| formula | space group | functional | result |
|---|---|---|---|
| Ba2 Ga1 P1 Si1 | P21/m | r2SCAN+rVV10 | elastic constant (C11) 43.7 GPa; elastic constant (C12) 15.4 GPa; elastic constant (C13) 26.2 GPa; elastic constant (C22) 88.5 GPa; elastic constant (C23) 19.8 GPa; elastic constant (C33) 58.5 GPa |
| Ca1 Fe1 O1 Se1 | Cmc21 | r²SCAN | elastic constant (C11) 116 GPa; elastic constant (C12) 58.7 GPa; elastic constant (C13) 32.6 GPa; elastic constant (C22) 83.9 GPa; elastic constant (C23) 32.5 GPa; elastic constant (C33) 143 GPa |
| kesterite Cu2ZnSiSe4 | - | r²SCAN | elastic constant (C11) 98.5 GPa; elastic constant (C12) 55.9 GPa; elastic constant (C13) 58.8 GPa; elastic constant (C33) 97.7 GPa; elastic constant (C44) 43.2 GPa; elastic constant (C66) 42.9 GPa |
| indium zirconium sulfide (In2ZrS3) | P21/m | r2SCAN+rVV10 | elastic constant (C44) 25.4 GPa; elastic constant (C55) 15.6 GPa; elastic constant (C66) 5.8 GPa; elastic constant (C15) 6.5 GPa; elastic constant (C25) -0.6 GPa; elastic constant (C35) 8.1 GPa |
| Mg12RhZn6 | R-3 | r²SCAN | elastic constant (C11) 100 GPa; elastic constant (C12) 43.1 GPa; elastic constant (C13) 27.6 GPa; elastic constant (C33) 91.0 GPa; elastic constant (C44) 17.4 GPa; elastic constant (C14) 4.6 GPa |
| intermetallic Ag3Sn | Imm2 | r²SCAN | elastic constant (C11) 99.9 GPa; elastic constant (C12) 69.6 GPa; elastic constant (C13) 76.2 GPa; elastic constant (C22) 132 GPa; elastic constant (C23) 68.4 GPa; elastic constant (C33) 111 GPa |
| intermetallic LaMg3In2 | C2/m | r²SCAN | elastic constant (C44) 28.0 GPa; elastic constant (C55) 12.4 GPa; elastic constant (C66) 38.2 GPa; elastic constant (C15) 0.8 GPa; elastic constant (C25) 3.3 GPa; elastic constant (C35) 8.8 GPa |
| ZrSi2-type TiGe2 | - | r²SCAN | elastic constant (C11) 224 GPa; elastic constant (C12) 60.9 GPa; elastic constant (C13) 80.4 GPa; elastic constant (C22) 171 GPa; elastic constant (C23) 65.4 GPa; elastic constant (C33) 254 GPa |